Calculated properties

compound  space group  functional  remark  energy of mixing from Sr2AlInBi4 and Sr2AlPbBi4 in the Pmma structure [meV/atom]
Sr4Al2InPbBi8  Pmm2  r2SCAN  doubtful: the cell and its end members may not have kept one structure  -2.053